First-principles data

Cd<sub>2</sub>Mn<sub>3</sub>O<sub>8</sub> (C2/m) by r²SCAN+U (remark: the magnetic order is undecided) → net magnetization 0.69 μ_B/atom